First-principles data

Q: What does rev-vdW-DF2 give for adsorbed CH3CHO on Ru(10-15)?
A: The shortest C–Ru bond length between adsorbate and surface is 2.18 Å, the shortest H–Ru bond length between adsorbate and surface is 1.89 Å, the shortest O–Ru bond length between adsorbate and surface is 1.95 Å, the d_max(C-H) within the adsorbate is 1.19 Å, the C-C bond length of the adsorbed species is 1.49 Å and the d_C–O of the adsorbed species is 1.36 Å.

Task: estimate the ωB97X-D3(BJ) result for the gas-phase oxidative-addition pathway from MoCl4 + CH3OH to MoH(CH3O)Cl4.
Answer: oxygen–hydrogen distance across the broken bond in the product 3.22 Å, Mayer bond order of the broken O-H bond in the product 0.00, Mo-O distance in the product (new bond) 1.81 Å, BO_Mayer(Mo–O) of the new bond in the product 1.14, Mo-H distance in the product (new bond) 1.62 Å and BO_Mayer(Mo–H) of the new bond in the product 0.88

Q: What does transition-state theory on HSE06-D3(BJ)//r2SCAN+rVV10 give for MoOCl4 adsorbed on amorphous Al2O3 surface with 7.2 F atoms per nm² (surface cell area 1.11 nm², p = 10 Pa) (remark: not checked against measurements; includes a rearrangement of the surface; one patch of a glass that a learned potential made; the slab has a lower form)?
A: The log10 θ_mol,eq (fractional, non-reactive) at 250 °C is -1.2.

Q: What does HISS give for a Si dangling bond bonded to two Si atoms and one Ge atom near the interface of a HfO2/SiO2 gate stack on strained Si0.75Ge0.25(001), Si0.75Ge0.25 at the in-plane lattice constant of Si (0.4 Å into the Si0.75Ge0.25 from interface 1, the upper (001) face of Si0.75Ge0.25 against SiO2, total charge 0, reaction: Si• + H2 → Si-H + H) (remark: one path at one site in one model; the released atom ends up bonded, not free; the same calculation in HSE06 missed its lab check)?
A: The energy barrier from the initial state to the transition state is 1.33 eV.

Task: estimate the rev-vdW-DF2 result for the reaction 12 Al3Ti(s) + Al(CH3CH(CH2)CH3)3(g) → 12 TiC(s) + 37 Al(s) + 27/2 H2(g) (remark: this method missed its lab check, putting depositions too far uphill).
Answer: electronic contribution to the reaction energy 0.99 eV, reaction Gibbs energy at 200 °C with all gaseous species at partial pressures of 1 bar -9.72 eV, reaction Gibbs energy at 300 °C with all gaseous species at partial pressures of 1 bar -11.30 eV and reaction Gibbs energy at 400 °C with all gaseous species at partial pressures of 1 bar -12.90 eV

Task: estimate the r2SCAN meta-GGA result for the Na_Nb defect in ferroelectric LiNbO3 (remark: this charge state isn't settled).
Answer: shortest Na–O separation, defect charge +4 2.15 Å, sodium displacement from the lattice site in the +4 charge state 0.74 Å, shortest Na–O separation, defect charge +3 2.10 Å, sodium displacement from the lattice site in the +3 charge state 0.76 Å, shortest Na–O separation, defect charge +1 2.04 Å and sodium displacement from the lattice site in the +1 charge state 0.58 Å

Q: What does rev-vdW-DF2 give for SiClOC(CH3)(CHC(CH3)(O))(a) → acac(a) + SiCl(a) on CoSi2 (110) with Co/Si termination (acac: acetylacetonate) (remark: this method missed its lab check)?
A: The forward barrier E_a,fwd, referenced to the adsorbed reactant is 0.77 eV.

Q: What does ωB97M-V//ωB97X-D3(BJ) give for the gas-phase dissociative electron attachment e⁻ + SeH(OEt) → SeH⁻ + OEt (remark: not checked against measurements; a structure keeps a stray imaginary mode)?
A: The 0 K thermochemical threshold energy is -0.01 eV.

Task: estimate the rev-vdW-DF2//r2SCAN+rVV10 result for the removal of one surface atom as SiF4(g) on initially bare Si0.5Ge0.5(100), with buckled dimers (p(2×2)), after adsorbing 8.2 F per nm² (1.23 nm² cell) (remark: not checked against measurements; a rebuilt layer, which a real surface needn't reach; an upper bound; one random arrangement of the alloy).
Answer: removal energy at the easiest site found, with any ligands taken from the surface 1.47 eV

Task: estimate the DFT (PBEsol) result for randomly placed Al atoms on Ta sites in Ta2N (P-3m1, No. 164) (concentration 9% on the tantalum sublattice, 6.1 per 100 sites overall).
Answer: root mean square deviation (RMSD) of atomic positions from the lattice sites 0.06 Å and largest principal strain against the perfect crystal at equal volume (in any cell, uncertain by up to 2 points) 1.4 %

Q: What does r2SCAN meta-GGA give for the Sc_Nb defect in Nb (Im-3m, No. 229)?
A: The relaxation volume in a 216-site supercell is 4.0 Å3, the distance from the point-defect atom to the closest niobium atom is 2.94 Å and the Q_Bader(Sc), defect atom is 1.30 e.

Q: What does r2SCAN+rVV10 give for bis(cyclopentadienyl)ruthenium adsorbed on amorphous SiO2 with 4.1 OH/nm² (in-plane cell area 1.45 nm²) (remark: one patch of a glass that a learned potential made; the slab has a lower form)?
A: The difference in cell dipole moment, after minus before adsorption (positive if its positive end points outward) is 0.25 e Å, the ZPVE contribution to the adsorption energy is 0.05 eV and the ΔS_ads (harmonic, 250 °C, 1 bar) is -166 J/(mol K).

Q: What does transition-state theory on rev-vdW-DF2//r2SCAN+rVV10 give for the reaction Ru(tmm)(CO)3 → Ru(tmm)(CO)2* + CO (Ru(tmm)(CO)3 = tricarbonyl(trimethylenemethane)ruthenium) at a full inhibitor layer of bis(dimethylamino)dimethylsilane (bound by SiMe2(NMe2)2 + H* → SiC4H12N* + C2H7N; 1.7 per nm²), less one molecule per cell, on amorphous HfO2 with 6.7 OH per nm² (1.19 nm² cell, gas at 10 Pa) (remark: not checked against measurements; a spectator ligand has slipped on or left its metal; one patch of a glass that a learned potential made; with estimated vibrations)?
A: The activation energy for reaction out of the adsorbed state from the Arrhenius equation at 250 °C is 1.87 eV, the lg(k/s⁻¹) for the reaction starting from the adsorbed state, 250 °C is -4.9, the log10 of the backward rate constant (s⁻¹) at 250 °C is 5.1 and the log10 of the reaction probability per impingement at T = 250 °C is -15.0.

Q: What does r2SCAN meta-GGA give for an O vacancy near the SiO2/Si(001) interface (model 2) (z = 5.2 Å into a-SiO2 (z = 0 at interface 1), bonding neighbors: 2 Si) (remark: one site in one model; a metastable level in HSE06; the same calculation in HSE06 missed its lab check)?
A: The energy of the +2/+1 charge transition level above the valence-band maximum of silicon is 0.18 eV.

Q: What does ωB97M-V/C-PCM//B3LYP-D4 with no outer waters and a literature proton hydration energy give for the aqueous equilibrium [GeCl3(OH)] + H2O ⇌ [GeCl3(OH)2]⁻ + H⁺ (remark: the same calculation in ωB97M-V/SMD missed its lab check)?
A: The pK_a at 25 °C is -4.1.

Task: estimate the rev-vdW-DF2 result for an ordered monolayer of the thiol C4H10S (R-SH → RS* + ½ H2, R = butyl) on pristine (111) facet of Ir (remark: not checked against measurements; a thicker slab probably binds a little more strongly; a small difference, which magnifies errors).
Answer: reaction energy ΔE_r per molecule inserted into the monolayer (from 3.93 to 4.49 molecules/nm², negative if downhill) -1.6 eV and reaction energy ΔE_r per molecule inserted into the monolayer (from 4.49 to 5.24 molecules/nm², negative if downhill) -1.3 eV

Task: estimate the r2SCAN with half a core hole result for an O atom (neighbours Zn at 1.96 Å (which has 4 O), Zn at 1.97 Å (4 O), Zn at 2.01 Å (4 O), In at 2.22 Å (6 O)) in amorphous indium gallium zinc oxide with an atomic ratio of In:Ga:Zn = 1:1:4 (melt-quench model no. 1, without defects, 1 eV smearing, energy calibration from the experimental ZnO peak position) (remark: not checked against measurements; a learned potential made the glass).
Answer: cross section at the 1st of 3 maxima in the O K-edge NEXAFS spectrum 0.99 Mb, X-ray absorption cross-section σ at the 2nd of 3 O K-edge peaks 1.02 Mb and maximum cross-section of the 3rd of 3 peaks in the O K-edge absorption spectrum 0.51 Mb

Task: estimate the HSE06 (relaxed in HSE06) result for N on O's site in amorphous InGaZnO4 (at an O site originally bonded to Ga at 1.92 Å, Zn at 2.00 Å, Ga at 2.11 Å, In at 2.25 Å) (remark: a learned potential made the glass; not checked against measurements, and a related check on crystals missed; the RPA puts such levels lower in energy; one site in one model).
Answer: E_CBM - E(+1/-1) 1.04 eV

Q: What does HSE06-D3(BJ)//r2SCAN+rVV10 give for the reaction Si-H* + Hf(NEtMe)4 → Si-Hf(NEtMe)3* + HNEtMe (Hf(NEtMe)4 = tetrakis(ethylmethylamido)hafnium) on H-terminated Si(100)-(2×1), one H per surface dimer atom (in-plane cell area 1.18 nm²) (remark: not checked against measurements)?
A: The reaction energy from the separated reactants to the adsorbed products is -0.80 eV, the ΔE, separated reactants → separated products is -0.54 eV and the reaction energy for desorption of the gaseous product is 0.26 eV.

Q: What does harmonic transition-state theory on rev-vdW-DF2 give for the reaction SiH2* → SiH* + H* on Si-terminated Mo3Si(110) (remark: this method missed its lab check on barriers)?
A: The log10 of the forward rate coefficient in s⁻¹ at 200 °C is 10.7, the log10 of the forward rate coefficient in s⁻¹ at 300 °C is 11.2 and the log10 of the forward rate coefficient in s⁻¹ at 400 °C is 11.5.

Q: What does RPBE//r2SCAN+rVV10 give for the ligand transfer F* + HCl → Cl* + HF, which hands Cl to a top Al atom (originally bonded to 5 F) on non-crystalline AlF3 (1.39 nm² slab cell) (remark: r2SCAN+rVV10 missed its lab check on barriers; a higher saddle may lie on the way; one site of one small amorphous model; the barrier may be largely the molecule's release from another site)?
A: The E_a from the adsorbed state is 0.76 eV, the transition-state energy vs. reactants at infinite separation is 0.53 eV, the activation energy of the reverse reaction, measured from the adsorbed products is 0.08 eV and the maximum energy climb along the path through desorption, from any state to a later one is 0.76 eV.

Q: What does optB88-vdW//rev-vdW-DF2 give for the reaction Al(CH3)3* + CuCl* → Al(CH3)3Cl* + Cu* on Cu(111) (remark: the same calculation in rev-vdW-DF2 missed its lab check; the path may rise further; a lower minimum lies just before the saddle; only an estimate, as no saddle converged; the top lies below the separated reactants or products)?
A: The E_act vs. separately adsorbed reactants is 0.09 eV.

Q: What does r2SCAN+rVV10//rev-vdW-DF2 give for C2H4(a) → CH2CH(a) + H(a) on RhAl(110)-Al/Rh (remark: not checked against measurements)?
A: The reaction energy for separately adsorbed reactants and products is 0.22 eV.

Task: estimate the r2SCAN meta-GGA result for P63mc 4H-SiC with 1.56% substitution of Si by Al (7.6×10²⁰ cm⁻³) (ordered neutral h-site dopants, 4 C neighbors, undoped-host lattice (r2SCAN), site sym. 3m, w/o SOC) (remark: not checked against measurements; another form is close in energy, and other methods may prefer it).
Answer: ΔE_VBM (doped minus undoped, host cores aligned) 0.066 eV, unfolded weight at the valence band edge E_v 92 %, Al contribution to the valence band maximum 1.5 %, ΔE_CBM (doped minus undoped, host cores aligned) 0.042 eV, Bloch spectral weight of the CB edge 100 % and fraction of the conduction band edge state on aluminum 0.5 %

Q: What does ωB97M-V//ωB97X-D3(BJ) give for the gas-phase electron-impact dissociative ionization e + RuF2(CO)2 → RuF2(CO)⁺ + CO + 2e (remark: not checked against measurements; a ground state's spin is unsure)?
A: The 0 K thermochemical threshold energy is 10.39 eV.

Q: What does rev-vdW-DF2//PBE0-D3(BJ) give for the gas-phase reaction Al(iPr-amd)Cl2 → Al(CH3)Cl2 + CH3CH(CH3)NC(CH3)NCHCH3 (iPr-amd: N,N'-diisopropylacetamidinate) (remark: the same calculation in ωB97M-V missed its lab check on main-group barriers; the saddle lies below the separated products; a bond opens before this saddle, over an unknown barrier)?
A: The one-step enthalpy of activation, 298 K is 232.5 kJ/mol.

Q: What does r2SCAN + Boltzmann transport with a constant mean free path give for Hf4CuSi4 (C2/m, No. 12) (r2SCAN-optimized geometry with lattice parameters b < c < a) (remark: this method missed its lab check)?
A: The ordinary Hall coefficient R_0 in the weak-field limit at 295 K, averaged over directions (negative for electron-like carriers) is 6.70 ×10⁻¹⁰ m³/C.

Q: What does r2SCAN meta-GGA give for a Ga atom (bonded to 4 O; 2.90 Å from the defect) at interstitial H (charge +1; as a hydroxyl; nearest metals In at 2.6 Å, In at 2.7 Å, In at 2.7 Å, Ga at 2.9 Å and In at 3.0 Å) in amorphous In-Ga-Zn oxide (In:Ga:Zn = 10:1:1) (remark: not checked against measurements; a learned potential made the glass; without the cell's charged background, about 0.2 eV higher per unit of positive charge; with the core hole its sign may differ)?
A: The initial-state ΔBE(Ga 1s) vs. the Ga mean in the defect-free film is 0.00 eV and the ΔE_B(Ga 1s, initial state) with respect to the same site in the defect-free cell is 0.08 eV.

Task: estimate the PBEsol + Landauer transport result for the Σ9 (5 5 11)/(1 1 13)[1-10] asymmetric tilt grain boundary in fcc Rh (remark: the same calculation in r2SCAN missed its lab check; may depend on the cell's size; the boundary changed form in its last relaxation).
Answer: area-normalized resistance 0.407 fΩ m², mean electron reflection probability for incidence from the (5 5 11) grain 48.2 %, mean electron reflection probability for incidence from the (1 1 13) grain 49.2 % and ballistic Landauer conductance per unit area 1.198 ×10¹⁵ S/m²

Q: What does optB88-vdW//r2SCAN+rVV10 give for the reaction iPrOH → C3H7O* + H* (by C-H scission, on the surface's metal atoms; iPrOH = isopropanol) on clean TiN(100) surface (in-plane cell area 1.16 nm²) (remark: not checked against measurements)?
A: The ΔE_rxn (separated reactants → adsorbed products, surface annealed) is -0.21 eV.

Q: What does optB88-vdW//rev-vdW-DF2 give for the reaction SiCl2F* → SiClF* + Cl* on Co/Si-terminated CoSi(100) (remark: the same calculation in rev-vdW-DF2 missed its lab check; the top lies below the separated reactants or products)?
A: The forward barrier E_a,fwd, referenced to the adsorbed reactant is 0.16 eV.

Q: What does LAK on r2SCAN geometries give for an H atom (neighbours In at 1.79 Å (which has 4 O), In at 2.02 Å (5 O); nearest O at 2.83 and 2.90 Å) at an O vacancy holding one H (charge -1; as H on metal; the missing O was bonded to 2 In and 1 Ga; nearest metals In at 1.8 Å, In at 2.2 Å, Ga at 2.9 Å, Ga at 3.2 Å and Ga at 3.2 Å) in amorphous In-Ga-O with In:Ga = 2:1 (remark: such values missed their lab check, which had only other elements; a learned potential made the glass; it may ionize in a larger cell; metals trap two of the electrons, and in HSE06 such forms are almost never as stable as charge +1)?
A: The C_Q(²H) is 0.059 MHz and the electric-field-gradient (EFG) asymmetry η is 0.32.